First-principles data

Calculations on Al(CH3CH(CH2)CH3) adsorbed on Al-terminated NiAl(100) with rev-vdW-DF2 yield a q_ads (Bader) of 0.24 e, an adsorbate-induced work function change, one adsorbate per 1.0 nm² of 0.06 eV and an ω_max of the adsorbate (harmonic) of 2997 cm-1.
Calculations on the reaction Co(Me-amd)2(g) + 2 HCHO(g) → Co(s) + 2 C2H2(g) + 4 HCN(g) + 2 CO(g) + 7 H2(g) (Me-amd: N,N'-dimethylacetamidinate) with RPBE//rev-vdW-DF2 (remark: this method missed its lab check, putting depositions too far uphill) yield a reaction energy (electronic) of 10.33 eV, a Gibbs free energy change at 200 °C for gaseous reactants and products each at 1 bar of 0.65 eV, a Gibbs free energy change at 300 °C for gaseous reactants and products each at 1 bar of -0.98 eV and a Gibbs free energy change at 400 °C for gaseous reactants and products each at 1 bar of -2.62 eV.